Compound; Space group; System; Method; Remark; Result
Ge2Ga2O5; P-3m1; under an applied pressure of 1.5 GPa; rev-vdW-DF2; -; average electron effective mass 0.95 m_e
AuPAsI; Pmm2; -; PBEsol; without LO-TO splitting; ω_max(Γ) 280 cm^-1